| Formula | Symmetry | Case | Functional | Remark | Result |
|---|---|---|---|---|---|
| LiBC | F-43m | - | r²SCAN | - | compression modulus 216 GPa |
| Co<sub>2</sub>NbMoS<sub>6</sub> | C2/m | - | r²SCAN+rVV10 | - | formation energy from the elements -0.89 eV atom⁻¹ |
| Ca<sub>2</sub>LuBe<sub>2</sub>Si<sub>3</sub> | Cmcm | - | PBEsol | - | net magnetic moment μ 0.00 Bohr magnetons per atom |
| Ti<sub>7</sub>Mn<sub>8</sub>ZnH<sub>2</sub> | Cmmm | - | r²SCAN | - | maximum local magnetic moment 3.13 μ_B; magnetisation μ<sub>0M</sub> 0.66 T; magnitude of the spin polarization at the Fermi level 46 % |
| Cu2MgSiTe4 | I-42m | (102) surface | r²SCAN | - | E<sub>surf</sub> 0.40 J m⁻² |
| Ti5NiSb2 | I4/mcm | - | PBEsol | - | shear modulus 47 GPa; Young's modulus (Y) 126 GPa |
| Pd<sub>2</sub>CoIn | I4/mmm | (310) surface | PBEsol | - | workfunction 4.54 eV |
| Cs2SrTe2O7 | Cm | - | a learned potential, on a structure that the potential relaxed and DFT didn't | - | volume of the MLFF-optimized structure without DFT optimization 20.33 Å³/atom; energy of formation ΔE<sub>f</sub> from a machine-learned interatomic potential at the geometry optimized with that potential rather than DFT -1.806 eV atom⁻¹; ΔE<sub>MLIP</sub> vs. competing phases (MLIP-relaxed, not DFT-relaxed) 62 meV/atom |
| Ag<sub>4</sub>O(NO<sub>3</sub>)<sub>2</sub> | P-4n2 | - | HSE06 | - | calculated minimum direct energy gap 2.09 eV; density ρ 4.22 g/cc; energy above the lowest-energy combination of other phases 54 meV/atom |
| antiperovskite manganese copper nitride | - | - | r²SCAN | the magnetic order is undecided | net magnetic moment μ 2.14 Bohr magnetons per atom |
| LiGaAl3As3Se2 | Imm2 | light: 520, lifetime: 1, gap: HSE06, bands: semilocal | HSE06, with r²SCAN's spin-orbit correction | - | calculated absorber band gap in the cell 2.25 eV |
| VMo | Fd-3m | (311) surface | r²SCAN | - | workfunction 3.97 eV |
| (CH6N3)(H2AsO4) | P21/c | - | HSE06+D3 | - | net magnetic moment μ 0.00 Bohr magnetons per atom |
| Sc2AlSi2 | P4/mbm | - | r²SCAN | - | shear modulus 80.3 GPa; Young's modulus (Y) 193 GPa |
| Cu<sub>2</sub>Ga<sub>2</sub>O<sub>5</sub> | Pna2<sub>1</sub> | - | r²SCAN | - | formation energy from the elements -1.44 eV atom⁻¹ |
| Hf<sub>4</sub>CrFeAl<sub>6</sub> | P-3m1 | - | r²SCAN | - | density ρ 8.10 g/cc; energy above the lowest-energy combination of other phases 4 meV/atom; atomization energy per atom 5.03 eV atom⁻¹; Fermi-level density of states 0.52 per eV per atom |
| Na<sub>14</sub>LaTcSi<sub>4</sub>O<sub>20</sub> | I-4 | - | r²SCAN | - | formation energy from the elements -2.33 eV atom⁻¹ |
| Ca<sub>4</sub>Y<sub>2</sub>Mn<sub>3</sub>Al<sub>9</sub> | P-3m1 | - | r²SCAN | - | compression modulus 62 GPa |
| Fe<sub>3</sub>WO<sub>6</sub> | Ia-3 | - | r²SCAN+U | - | density ρ 6.81 g/cc; energy above the lowest-energy combination of other phases 143 meV/atom |
| Fe2PdSb6 | Pnnm | - | r²SCAN+rVV10 | - | shear modulus 59 GPa; Young's modulus (Y) 144 GPa |
| CsPbVSe<sub>4</sub> | P2<sub>1</sub>2<sub>1</sub>2<sub>1</sub> | - | HSE06 | - | calculated minimum direct energy gap 2.09 eV; calculated band gap including spin-orbit coupling 1.94 eV |
| TlAgS<sub>2</sub> | P2/c | (110) surface | r²SCAN | - | E<sub>surf</sub> 0.18 J m⁻² |
| CsMg(BF<sub>4</sub>)<sub>3</sub> | R-3 | - | G₀W₀@r²SCAN, before the exciton | - | calculated G₀W₀ quasiparticle gap (excitonic effects neglected) 13.67 eV |
| Sr<sub>2</sub>AuCdSnBi | P3m1 | - | r²SCAN+rVV10 | - | net magnetic moment μ 0.00 Bohr magnetons per atom |